Crystal	Space group	System	Theory	Result	measured
RuNiCu4	P4/mmm	-	SevenNet-l3i5 (machine-learned potential)	compression modulus 189 GPa	-
triclinic LaTeO$_{3}$F	P$\bar{1}$	-	DFT-HSE06	computed band-gap energy 5.1 eV	-
hexagonal LiCl (lithium chloride)	P6$_{3}$/mmc	-	DFT-PBEsol	one-third of the trace of the high-frequency dielectric tensor 2.645; zero-frequency electronic refractive index (directional average) 1.626; birefringence n$_{∥}$ − n$_{⊥}$ relative to the optic axis 0.060	LiCl (NaCl type, Fm-3m): electronic permittivity = 2.7 (infrared reflectivity oscillator fit), refractive index = 1.662 (at 589 nm, 291 K)
HfMnCuRh	F-43m	on the lattice of HfMnIrRh	DFT-PBEsol	mean density of states in a window of roughly ±0.2 eV centred on E$_{F}$ 0.775 states/eV per atom; average band velocity magnitude at E$_{F}$ 3.995 10⁵ m/s; spin polarisation in the vicinity of the Fermi level -10.09 %; largest on-site spin moment 3.756 μ_B	-